With PBEsol ΔSCF on r²SCAN+rVV10 geometries, we obtain for a surface As atom (bonded to Ga, and to F and Cl of the adsorbate; 2.0 Å above the adsorbate-free surface's top heavy atom) beside reacted ClF3 (split into Cl (on As), F (on As) and 2 × F (on Ga)) on bare GaAs(110) (coverage 0.74 per nm²) (remark: its lab check passed, but had no case like this; other products may be lower) an As 3d5/2 CLS relative to the substrate component of 2.00 eV.
Calculations on a surface As atom (bonded to H, 2 Ga and In; 0.6 Å below the adsorbate-free surface's top heavy atom) beside reacted HBr (split into Br (on In) and H (on As)) on clean In₀.₅Ga₀.₅As(110) (at a coverage of 0.69/nm²) with PBEsol ΔSCF on r²SCAN+rVV10 geometries (remark: its lab check passed, but had no case like this; the alloy is an ordered stand-in; other products may be lower) yield an As 3d5/2 CLS relative to the substrate component of 0.63 eV.